First-principles data

[r²SCAN] Cs2Cu(SeO4)2 (P-1): electron mass (along a) = 18 m_e
[r2SCAN+rVV10] InCuSrSe3 (P21/m): electron mass (at 3° from a) = 0.18 m_e, electron mass (along b) = 0.19 m_e, electron mass (at 3° from the normal to the ab plane) = 0.21 m_e
[r²SCAN] SnInLiF6 (P-31c): electron mass (in the ab plane) = 0.69 m_e, electron mass (along c) = 0.57 m_e
[r²SCAN] K6H3ClF2 (C2/m): electron mass (at 21° from [10−1]) = 0.49 m_e, electron mass (across that direction) = 0.64 m_e
[r2SCAN+rVV10] Cu3Se2O6F2 (C2/m): electron mass (along b) = 5.1 m_e, electron mass (at 7° from [10−1]) = 40 m_e
[r²SCAN] Nb2Bi4O11 (P-1): electron mass (at 4° from the normal to the ac plane) = 0.76 m_e, electron mass (at 4° from c) = 2.2 m_e
[r2SCAN+rVV10] GeH3SCl3 (Cm): electron mass (along b) = 0.56 m_e, electron mass (normal to the bc plane) = 0.64 m_e, electron mass (along c) = 0.80 m_e
[r2SCAN+rVV10] PtGeS3 (C2/m): electron mass (along b) = 0.30 m_e, electron mass (at 7° from the normal to the ab plane) = 0.39 m_e, electron mass (at 7° from a) = 0.55 m_e
[r²SCAN] ReLi6O6 (P-1): electron mass (at 19° from the normal to the bc plane) = 2.6 m_e, electron mass (at 3° from [011]) = 4.4 m_e, electron mass (at 16° from [1−11]) = 9.1 m_e
[r2SCAN+rVV10] C8H16N6NiO4 (P21/c): electron mass (at 2° from c) = 37 m_e
[r2SCAN+U] VNb2Mg2O8 (C2/c): electron mass (at 11° from the normal to the ab plane) = 3.0 m_e, electron mass (at 11° from a) = 4.5 m_e, electron mass (along b) = 11 m_e
[r²SCAN] Ca7H12Cl2 (P-6): electron mass (in the ab plane) = 5.3 m_e, electron mass (along c) = 2.6 m_e
[r2SCAN+rVV10] CoFr2Se2 (Ibam): electron mass (along c) = 2.2 m_e, electron mass (along a) = 19 m_e, electron mass (along b) = 23 m_e
[r2SCAN+rVV10] Be2Te7Cl6 (Pnnm): electron mass (along a) = 0.60 m_e, electron mass (along c) = 5.5 m_e, electron mass (along b) = 18 m_e
[r2SCAN+rVV10] USbS4 (C2/m): electron mass (at 14° from c) = 5.1 m_e, electron mass (along b) = 11 m_e, electron mass (at 14° from the normal to the bc plane) = 16 m_e
[r²SCAN] CuAgF4 (P21/c): electron mass (at 3° from a) = 1.6 m_e, electron mass (along b) = 2.0 m_e
[r2SCAN+rVV10] Bi2YLiCs2 (Ibam): electron mass (along c) = 0.90 m_e, electron mass (along a) = 1.6 m_e, electron mass (along b) = 13 m_e
[r2SCAN+U] VAlZnO4 (Imma): electron mass (along b) = 2.4 m_e, electron mass (along a) = 4.7 m_e
[r2SCAN+U+rVV10] CrH2F2 (C2/m): electron mass (along b) = 3.1 m_e
[r²SCAN] SrBa2TeO6 (C2/m): electron mass (along b) = 0.48 m_e, electron mass (at 15° from the normal to the ab plane) = 0.50 m_e, electron mass (at 15° from a) = 0.52 m_e
[r2SCAN+U+rVV10] ZrNiBr6 (P-31m): electron mass (in the ab plane) = 43 m_e, electron mass (along c) = 50 m_e
[r²SCAN] Pu2RbO7 (Imma): electron mass (along b) = 1.3 m_e, electron mass (along c) = 7.1 m_e, electron mass (along a) = 18 m_e
[r2SCAN+U+rVV10] TiFrI3 (C2/m): electron mass (at 4° from [10−1]) = 13 m_e, electron mass (at 21° from the normal to the ab plane) = 16 m_e, electron mass (along b) = 27 m_e
[r2SCAN+U] Li4FeRuO6 (C2): electron mass (along b) = 2.1 m_e, electron mass (along a) = 2.1 m_e